DFT results

We ran dielectric-dependent PBE0 on the a-Ta₀.₆Nd₀.₄O₂.₁/4H-SiC insulator-semiconductor interface (remark: a learned potential made the glass; 4f levels left out) and found that its calculated Eg,ins is 5.82 eV.
When the a-Al₀.₅Si₀.₅O₀.₇N₀.₇/4H-SiC insulator-semiconductor interface is calculated with dielectric-dependent PBE0 (remark: a learned potential made the glass), the calculated Eg,ins is 5.86 eV.
We ran dielectric-dependent PBE0 on the a-Al₀.₅Sn₀.₅O₁.₅N₀.₁₇/GaN insulator-semiconductor interface (remark: a learned potential made the glass) and found that its calculated Eg,ins is 3.76 eV.
When the a-PScO₄/GaN insulator-semiconductor interface is calculated with dielectric-dependent PBE0 (remark: a learned potential made the glass), the calculated Eg,ins is 8.21 eV.
When the a-Mg₂Ta₂O₇/4H-SiC insulator-semiconductor interface is calculated with dielectric-dependent PBE0 (remark: a learned potential made the glass), the calculated Eg,ins is 6.29 eV.
When the a-Si₀.₆Al₀.₄O₁.₈/GaN insulator-semiconductor interface is calculated with dielectric-dependent PBE0 (remark: a learned potential made the glass), the calculated Eg,ins is 8.71 eV.